Simulation summary

Formula & Case & Functional & Remark & Optical relative permittivity parallel to a & High-frequency dielectric constant along b & Optical permittivity ε$_{∞}$ along c \\
\hline
(Y, H) co-doped rutile TiO$_{2}$ (2 Ti-site Y and 2 interstitial H in 8 f.u.) & lowest arrangement found, stress-free, space group Ima2, the ideal rutile cell's axes a ≤ b & DFT-PBEsol & the same calculation in PBEsol on the r2SCAN+rVV10 structure missed its lab check & 5.68 & 5.68 & 6.14 \\
superlattice of alternating rutile TiO$_{2}$ and GeO$_{2}$ layers in the (100) orientation & 2 and 2 cation planes in turn, stress-free, space group Pmn21, the ideal rutile cell's axes & PBEsol on r²SCAN+rVV10 geometries & this method missed its lab check & 5.49 & 5.55 & 6.80 \\
BaTiO$_{3}$ with the perovskite structure & (001) film, -2% epitaxial strain, P4mm structure, pseudocubic cell with a ≤ b & PBEsol on r²SCAN+rVV10 geometries & this method missed its lab check & 6.33 & 6.33 & 5.42 \\
rutile TiO2 with 2 Zn for Ti and 4 Ta for Ti in 12 formula units & lowest arrangement found, stress-free, space group Cmm2, the ideal rutile cell's axes a ≤ b & DFT (LDA) & the same calculation in PBEsol on the r2SCAN+rVV10 structure missed its lab check & 6.40 & 6.40 & 6.70 \\
SrSnO$_{3}$ with the perovskite structure & biaxially strained (110) film, ε = +2%, Pnma structure, pseudocubic axes a$_{pc}$ ≤ b$_{pc}$ & DFT (LDA) & the same calculation in PBEsol on the r2SCAN+rVV10 structure missed its lab check & 4.46 & 4.46 & 4.47 \\
BaTiO$_{3}$ in the perovskite structure with 1 Ga and 1 F substituting for Ti and O, respectively, per 8 f.u. & lowest-energy config. found, stress = 0, SG Cm, pseudocubic a ≤ b ≤ c & PBEsol on r²SCAN+rVV10 geometries & this method missed its lab check & 5.89 & 5.89 & 5.35 \\
(Zn, H) co-doped rutile TiO$_{2}$ (1 Ti-site Zn and 2 interstitial H in 8 f.u.) & lowest-energy arrangement identified, zero stress, space group Cm (No. 8), axes of the ideal rutile cell with a ≤ b & DFT-PBEsol & the same calculation in PBEsol on the r2SCAN+rVV10 structure missed its lab check & 6.27 & 6.31 & 7.32 \\
anatase TiO2 with 2 Nd for Ti and 1 O vacancy in 12 formula units & lowest arrangement found, stress-free, space group P1, the ideal anatase cell's axes a ≤ b & DFT-PBEsol & the same calculation in PBEsol on the r2SCAN+rVV10 structure missed its lab check; the anatase cell is partly reconstructed & 5.55 & 5.61 & 5.30 \\
KTaO$_{3}$ with the perovskite structure & (001) film, -1% epitaxial strain, P4mm structure, pseudocubic cell with a ≤ b & PBEsol on r²SCAN+rVV10 geometries & this method missed its lab check & 5.40 & 5.40 & 5.33 \\
rutile TiO2 with 2 In for Ti and 1 O vacancy in 8 formula units & lowest arrangement found, stress-free, space group Imm2, the ideal rutile cell's axes a ≤ b & DFT-PBEsol & the same calculation in PBEsol on the r2SCAN+rVV10 structure missed its lab check & 5.60 & 5.60 & 6.28 \\
rocksalt-structured MgO & R$\bar{3}$m phase, (111) film, biaxial strain of +1%, a ≤ b ≤ c in pseudocubic notation & DFT-PBEsol & the same calculation in PBEsol on the r2SCAN+rVV10 structure missed its lab check & 3.20 & 3.20 & 3.20 \\
perovskite-phase SrTiO$_{3}$ with Ca occupying 4 of the Sr sites in 8 formula units & one quasi-random cell, (001) film at -3% biaxial strain, space group P42mc, pseudocubic axes a ≤ b & PBEsol on r²SCAN+rVV10 geometries & this method missed its lab check; for one orientation of the dopants & 5.75 & 5.75 & 4.99 \\
anatase TiO2 with 1 Be for Ti and 2 interstitial H in 16 formula units & lowest arrangement found, stress-free, space group P1, the ideal anatase cell's axes a ≤ b & DFT (LDA) & the same calculation in PBEsol on the r2SCAN+rVV10 structure missed its lab check & 6.55 & 6.61 & 5.90 \\
SrTiO$_{3}$ in the perovskite structure with 6 La and 6 Al substituting for Sr and Ti, respectively, per 8 f.u. & one quasi-random cell, stress-free, space group Ama2, pseudocubic axes a ≤ b ≤ c & PBEsol on r²SCAN+rVV10 geometries & this method missed its lab check & 5.05 & 5.01 & 5.01 \\
16-formula-unit anatase TiO$_{2}$ cell containing 4 Al_Ti and 2 oxygen vacancies (V_O) & lowest-energy configuration found, relaxed to zero stress, space group P$\bar{1}$, parent anatase axes with a ≤ b & DFT (LDA) & the same calculation in PBEsol on the r2SCAN+rVV10 structure missed its lab check; a lower form of the anatase cell exists & 5.26 & 5.18 & 5.24 \\
Be-alloyed rock-salt MgO containing 2 Be in place of Mg per 16 formula units & one special quasirandom structure, (111) film biaxially strained by +1%, space group P1, pseudocubic a ≤ b ≤ c & PBEsol on r²SCAN+rVV10 geometries & this method missed its lab check & 3.19 & 3.19 & 3.21 \\
anatase TiO2 & (101) film at -3% biaxial strain, space group C2/m, the ideal anatase cell's axes & PBEsol on r²SCAN+rVV10 geometries & this method missed its lab check & 6.49 & 7.09 & 6.14 \\
Be-alloyed rock-salt MgO containing 4 Be in place of Mg per 16 formula units & one special quasirandom structure, (001) film biaxially strained by +2%, space group P1, pseudocubic a ≤ b & PBEsol on r²SCAN+rVV10 geometries & this method missed its lab check & 3.19 & 3.20 & 3.15 \\
a (101) superlattice of rutile TiO2 and SiO2 & 2 and 2 cation planes in turn, stress-free, space group P21/c, the ideal rutile cell's axes & DFT-PBEsol & the same calculation in PBEsol on the r2SCAN+rVV10 structure missed its lab check & 5.20 & 5.41 & 5.79 \\
defective CaTiO$_{3}$ in the perovskite structure with 1 O vacancy and 1 Ti-site Mg per 8 f.u. & stress-free P1 cell, most stable ordering found, pseudocubic frame with a ≤ b ≤ c & DFT (LDA) & the same calculation in PBEsol on the r2SCAN+rVV10 structure missed its lab check & 5.64 & 5.68 & 5.65 \\
CaZrO$_{3}$ with the perovskite structure & P21/c phase, (111) film, biaxial strain of 0%, a ≤ b ≤ c in pseudocubic notation & DFT-PBEsol & the same calculation in PBEsol on the r2SCAN+rVV10 structure missed its lab check & 4.62 & 4.71 & 4.71 \\
Sr$_{5}$Ti$_{4}$O$_{13}$ in the Ruddlesden-Popper structure & (001) film clamped to the lattice of SrRuO3, space group C2/c, the ideal Ruddlesden-Popper cell's axes a ≤ b & DFT (LDA) & the same calculation in PBEsol on the r2SCAN+rVV10 structure missed its lab check & 5.87 & 5.87 & 5.70 \\
Si-doped rutile TiO$_{2}$ (1 Si replacing Ti in 8 formula units) & C2/m phase in a (001) film, misfit strain u$_{m}$ = 0%, referred to ideal rutile axes a ≤ b & DFT-PBEsol & the same calculation in PBEsol on the r2SCAN+rVV10 structure missed its lab check & 6.61 & 6.61 & 7.98 \\
Ba$_{4}$Zr$_{3}$O$_{10}$ in the Ruddlesden-Popper structure & stress-free, space group Cmce, the ideal Ruddlesden-Popper cell's axes a ≤ b & DFT (LDA) & the same calculation in PBEsol on the r2SCAN+rVV10 structure missed its lab check; its symmetry isn't settled; one mode may be slightly unstable & 4.74 & 4.74 & 4.77 \\
anatase TiO$_{2}$/GeO$_{2}$ (001) superlattice & alternating layers 3 and 1 cation planes thick, no external stress, P$\bar{4}$m2 structure, ideal anatase setting with a ≤ b & DFT (LDA) & the same calculation in PBEsol on the r2SCAN+rVV10 structure missed its lab check & 6.08 & 6.08 & 5.77 \\
CaTiO$_{3}$ with the perovskite structure & (001) film at +3% biaxial strain, space group Pmn21, pseudocubic axes a ≤ b & DFT (LDA) & the same calculation in PBEsol on the r2SCAN+rVV10 structure missed its lab check & 5.72 & 5.72 & 6.07 \\
r-TiO$_{2}$ (rutile phase) & (101) film strained 25% of the way to the lattice of IrO2, space group P21/c, the ideal rutile cell's axes & DFT-PBEsol & the same calculation in PBEsol on the r2SCAN+rVV10 structure missed its lab check; its symmetry isn't settled & 7.40 & 7.34 & 8.84 \\
SrZrO$_{3}$ with the perovskite structure & space group Pnma, zero stress, pseudocubic axes with a ≤ b ≤ c & PBEsol on r²SCAN+rVV10 geometries & this method missed its lab check & 4.65 & 4.68 & 4.68 \\
anatase TiO$_{2}$/HfO$_{2}$ (100) superlattice & 1 and 1 cation planes in turn, stress-free, space group P21/m, the ideal anatase cell's axes & DFT-PBEsol & the same calculation in PBEsol on the r2SCAN+rVV10 structure missed its lab check & 5.11 & 5.24 & 4.88 \\
perovskite SrTiO$_{3}$/SrSnO$_{3}$ (111) superlattice & 2 and 2 cation planes in turn, stress-free, space group Pc, pseudocubic axes a ≤ b ≤ c & DFT (LDA) & the same calculation in PBEsol on the r2SCAN+rVV10 structure missed its lab check & 5.05 & 5.09 & 5.09 \\
(Al, F) co-doped rutile TiO$_{2}$ with 1 Al replacing Ti and 1 F replacing O in 8 formula units & most energetically favorable configuration examined, (110) film with 0% biaxial misfit strain, symmetry Cm, ideal rutile parent-cell axes a ≤ b & PBEsol on r²SCAN+rVV10 geometries & this method missed its lab check & 6.31 & 6.31 & 7.38 \\
perovskite SrTiO$_{3}$/SrHfO$_{3}$ (111) superlattice & cation planes per layer: 1/3, stress: 0, space group: P21/c, axes: pseudocubic, a ≤ b ≤ c & DFT (LDA) & the same calculation in PBEsol on the r2SCAN+rVV10 structure missed its lab check & 4.84 & 4.85 & 4.85 \\